Computed values

Calculations on the reaction Si2H6* → 2 SiH3* on Ni/Si-terminated NiSi(111) precovered with 1.9 acac per nm² (1.54 nm² cell, acac: acetylacetonate) with harmonic transition-state theory on r2SCAN+rVV10//rev-vdW-DF2 (remark: the same calculation in rev-vdW-DF2 missed its lab check on clean surfaces' barriers; the path may rise further; only an estimate, as no saddle converged) yield a decadic logarithm of the forward rate coefficient in s⁻¹ at 200 °C of 7.1, a decadic logarithm of the forward rate coefficient in s⁻¹ at 300 °C of 7.6, a decadic logarithm of the forward rate coefficient in s⁻¹ at 400 °C of 8.0, a log10 of the site-normalized backward rate constant in s⁻¹ at unit coverages, 300 °C of -3.2 and a log10 of the unblocked reaction probability per gas-surface encounter at 300 °C (no blocking by the layer) of -3.8.
Calculations on the gas-phase reaction Hf(CH3)2Cp2 + Si(NH2)4 → Hf(CH3)2(NH2)Cp + Si(NH2)3(cyclo[CHCHCHCHCH]) (second reactant: a molecular model of an amino group; surface modeled: silicon nitride) with ωB97M-V//ωB97X-D3(BJ) (remark: another of the model's groups binds in the highest saddle, which may lie too low) yield an Eckart tunneling coefficient of the highest-lying transition state at 100 °C of 1, an Eckart tunneling coefficient of the highest-lying transition state at 200 °C of 1, an Eckart tunneling coefficient of the highest-lying transition state at 300 °C of 1 and an Eckart tunneling coefficient of the highest-lying transition state at 400 °C of 1.
With r2SCAN on r2SCAN+rVV10 geometries, we obtain for a polar o-phase (Pca21) HfO2 (001) film with 6 layers of metal ions and vacuum on both sides (polar axis c, 1×2 cell, with 2 × (OH⁻ added on the positive face and H⁺ added on the negative face), doped with 1 Y for Hf and 1 interstitial H per 52 Å² cell, dopants in the outermost cation layer at the polarization's positive face) (remark: the same calculation in r2SCAN+rVV10 missed its lab check; includes a rearrangement of a face with the dopants in the middle) a segregation energy ΔE_seg (zero for Y at the film centre, negative = more stable) of -1.113 eV per Y.
With DLPNO-CCSD(T)/CBS//B3LYP-D4 plus ωB97M-V/SMD solvation with no outer waters and a literature proton hydration energy, we obtain for the acid–base equilibrium [Au(NO3)(H2O)3]²⁺ ⇌ H⁺ + [Au(NO3)(OH)(H2O)2]⁺ in aqueous medium (ligand, in any protonation state: nitrate) (remark: the same calculation in ωB97M-V/SMD missed its lab check; the method's mean absolute error on like measurements is 4.4 log units) an acid dissociation exponent at 25 °C of -15.3.
With r2SCAN (VASP), we obtain for substitutional Cd solute on the Ag site at a coherent (111) twin boundary in Ag (silver) (Fm-3m) (remark: this method missed its lab check) a change in fault energy per 1% of sites, estimated for a dilute random solid solution of -0.5 mJ/m².
Calculations on the reaction Al(N(CH3)2)I2* → Al(N(CH3)2)I* + I* on Al/Cu-terminated η2-CuAl(001) (axes b < c < a) with harmonic transition-state theory on rev-vdW-DF2 (remark: this method missed its lab check on barriers) yield a decadic logarithm of the forward rate coefficient in s⁻¹ at 200 °C of 9.4, a decadic logarithm of the forward rate coefficient in s⁻¹ at 300 °C of 10.0, a decadic logarithm of the forward rate coefficient in s⁻¹ at 400 °C of 10.4, a log10 of the site-normalized backward rate constant in s⁻¹ at unit coverages, 300 °C of 8.1 and a log10 of the reaction probability per gas-surface collision at 300 °C of 0.0.
With rev-vdW-DF2, we obtain for an ordered monolayer of the alcohol C10H5F17O (R-OH → RO* + ½ H2, R = 1H,1H,2H,2H-perfluorodecyl) on clean Cu(100) (2.63 molecules per nm², 1 per cell) (remark: this kind of calculation missed its lab check; such changes were mostly too negative) a coating-induced work function change of -0.26 eV.
Calculations on Ta_Ir at the Σ5 (310)[001] STGB of CsCl-type IrAl (one solute atom per 0.85 nm²) with DFT-PBEsol (remark: not checked against measurements) yield an E_seg at the most stable segregation site, relative to a substitutional site in bulk IrAl (negative if bound) of -1.96 eV.
With DFT-HSE06, we obtain for Cr on Sn's site in rutile SnO2 (P42/mnm) (charge -1, spin 3/2, about D2h symmetry, nucleus: Sn with 6 O at 2.03 to 2.09 Å, 3.68 Å from the atom with the most spin, mean of 4 alike) (remark: the isotropic part lacks core polarization) an a_iso(¹¹⁹Sn) of -23.7 MHz and an axial component b of the tin-119 hyperfine tensor (A∥ = A_iso + 2b) of -0.93 MHz.
With DFT-HSE06, we obtain for an interstitial Pd atom (Pd_i) in cubic scandium oxide (Ia-3) (with the pure elements as reservoirs) (remark: a lower state may be missing; a hybrid suits this metal reservoir poorly; not checked against measurements) an E_form (E_F at midgap) of 4.39 eV, a most stable charge state with the Fermi level at midgap of 1 e, a ΔE_f(q = +4) with the Fermi energy at the VBM of -3.12 eV, a ΔE_f(q = +3) with the Fermi energy at the VBM of -2.04 eV, a ΔE_f(q = +2) with the Fermi energy at the VBM of -0.75 eV and a ΔE_f(q = +1) with the Fermi energy at the VBM of 1.53 eV.
Calculations on the reaction AsH3(g) → AsH2* + H* (dissociative adsorption; AsH2 goes to the Ga atom and H to the Sb atom) at two bonded surface atoms (bare Ga and bare Sb) on clean GaAs(110) (1.35 nm² cell) with r2SCAN+rVV10 yield a R(As-Ga) in the transition-state geometry, new bond of 2.58 Å, a R(H-Sb) in the transition-state geometry, new bond of 2.10 Å, a TS bond length of the As–H bond that is cleaved of 2.09 Å and a lower bound on the imaginary mode frequency at the first-order saddle point of 583 cm-1.
With DFT (LDA), we obtain for AlN with 6.25% cation-site Si doping compensated by 2.08% cation-site vacancies in the layered-hexagonal (h-BN-type) phase, layers held planar (clamped to the wurtzite phase's (0001) plane at -3% biaxial strain, one quasi-random Al44Si3N48 cell) (remark: not checked against measurements) a lattice parameter a of 2.988 Å and a lattice constant c of 4.590 Å.
With PBEsol on HSE06 geometries, we obtain for a complex of a P-on-In antisite defect and a P-on-In antisite defect (P_In–P_In) in zinc blende indium phosphide (F-43m) (charge +1, spin 1/2, about C1 symmetry, nucleus: P with 3 P at 2.18 to 2.26 Å, part of the defect, 2.63 Å from the atom with the most spin) (remark: this charge is never the stable one) a net unpaired spin inside the atomic Voronoi polyhedron of 0.199 electrons.
With DFT-r2SCAN, we obtain for Ce-doped Zn2SnO4 (P4122) with 3.12% of the Zn sites substituted (7.7×10²⁰ cm⁻³) (periodic array of neutral dopants, site beside 4 O, at the undoped r2SCAN lattice, no spin-orbit coupling) (remark: not checked against measurements; the relaxation didn't fully converge) a root-mean-square matrix element for electron scattering by dopants, multiplied by the cell volume, at wavevector transfer 0.63 Å⁻¹ and 1.11 eV from the band edge of 42 eV Å³.
With DFT (LDA), we obtain for polar orthorhombic (Pca21) Hf0.5Zr0.5O2 with Ca on 3.12% of the cation sites and W on 3.12% of the cation sites (stress-free, one quasi-random Hf15Zr15CaWO64 cell, single domain, axis 1 the long one and 3 along the polarization as counted from fluorite) (remark: not checked against measurements) a stiffness matrix element C11 of 394 GPa, a stiffness matrix element C22 of 393 GPa, a stiffness matrix element C33 of 373 GPa, a stiffness matrix element C23 of 133 GPa, a stiffness matrix element C13 of 125 GPa and a stiffness matrix element C12 of 160 GPa.
With DFT-PBEsol, we obtain for a single niobium adatom supported on monolayer PtSe2 in the 1T phase (including any reaction with the surface) (remark: the same calculation in r2SCAN+rVV10 missed its lab check; an atom lies within the surface; includes a reaction with the surface; the program warned about an electronic state) a −E_ads, relative to the free atom (positive for stable adsorption) of 6.67 eV.